Task: estimate the DD-r2SCAN result for the B_C–V_C complex in 4H-SiC (ground-state configuration in each charge state) (remark: not checked against measurements).
Answer: P_min (q = +1, EF at VBM), lowest principal value of the elastic dipole tensor Pij (P > 0 for expansion) 4.3 eV, intermediate principal component of the defect elastic dipole in charge state +1, Fermi energy at the valence-band maximum, positive for a defect that expands the host 5.6 eV and maximum principal elastic dipole, charge +1, EF − E_VBM = 0 (positive for expansion) 9.1 eV

Task: estimate the r²SCAN result for vanadium (V, which isn't a vacancy) on La's site in hexagonal La2O3 (P-3m1) (in its lowest form at each charge) (remark: the supercell may bias an open shell's anisotropy; not checked against measurements).
Answer: P_min (q = +1, EF at VBM), lowest principal value of the elastic dipole tensor Pij (P > 0 for expansion) -8.7 eV, intermediate principal component of the defect elastic dipole in charge state +1, Fermi energy at the valence-band maximum, positive for a defect that expands the host -7.9 eV and maximum principal elastic dipole, charge +1, EF − E_VBM = 0 (positive for expansion) 3.4 eV

Q: What does GGA-PBEsol give for the Cr_Mo–V_Mo complex in Mo (at the global minimum of its migration energy profile) (remark: a rival form or path lies close; this method missed its lab check)?
A: The lowest principal elastic dipole moment (positive sign: defect expands the lattice) is -17.4 eV, the middle principal value of the elastic dipole tensor Pij (positive = expands the crystal) is -17.4 eV and the P1 (elastic dipole principal values ordered P1 ≥ P2 ≥ P3, positive for dilatation of the crystal) is -15.9 eV.

Q: What does r²SCAN give for As on O's site in monoclinic HfO2 (P21/c) (in its lowest form at each charge) (remark: not checked against measurements)?
A: The P_min (q = -1, EF at VBM), lowest principal value of the elastic dipole tensor Pij (P > 0 for expansion) is -0.5 eV, the intermediate principal component of the defect elastic dipole in charge state -1, Fermi energy at the valence-band maximum, positive for a defect that expands the host is 13.8 eV and the maximum principal elastic dipole, charge -1, EF − E_VBM = 0 (positive for expansion) is 29.7 eV.

Q: What does HSE give for interstitial Br in diamond cubic Si (Fd-3m) (in the lowest form on its migration path) (remark: a rival form or path lies close; the same calculation in r2SCAN missed its lab check)?
A: The P_min (q = +1, EF at VBM), lowest principal value of the elastic dipole tensor Pij (P > 0 for expansion) is 5.5 eV, the intermediate principal component of the defect elastic dipole in charge state +1, Fermi energy at the valence-band maximum, positive for a defect that expands the host is 7.7 eV and the maximum principal elastic dipole, charge +1, EF − E_VBM = 0 (positive for expansion) is 30.3 eV.

Q: What does DD-r2SCAN give for the As_N–As_N complex in GaN (ground-state configuration in each charge state) (remark: not checked against measurements)?
A: The minimum principal component of the elastic dipole tensor for q = 0 (positive = expansive) is 42.8 eV, the intermediate principal elastic dipole component, charge 0 (sign convention: positive = expansive) is 43.9 eV and the maximum eigenvalue of the elastic dipole tensor Pij for q = 0 (positive = expansive) is 46.4 eV.

Task: estimate the HSE result for the N_O–Sn_In complex in ZnGaInO₄ (P2/m, #10) (no cation disorder, lowest-energy defect geometry at each charge) (remark: not checked against measurements).
Answer: minimum principal component of the elastic dipole tensor for q = 0 (positive = expansive) -1.7 eV, intermediate principal elastic dipole component, charge 0 (sign convention: positive = expansive) -1.6 eV and maximum eigenvalue of the elastic dipole tensor Pij for q = 0 (positive = expansive) 1.2 eV

Task: estimate the r²SCAN result for Pt_Hf in ordered Hf₀.₅Zr₀.₅O₂ (Pc, #7) (ordered phase of the alloy, minimum-energy defect configuration at each q) (remark: the supercell may bias an open shell's anisotropy; not checked against measurements).
Answer: P_min (q = -1, EF at VBM), lowest principal value of the elastic dipole tensor Pij (P > 0 for expansion) -2.6 eV, intermediate principal component of the defect elastic dipole in charge state -1, Fermi energy at the valence-band maximum, positive for a defect that expands the host 1.2 eV and maximum principal elastic dipole, charge -1, EF − E_VBM = 0 (positive for expansion) 8.4 eV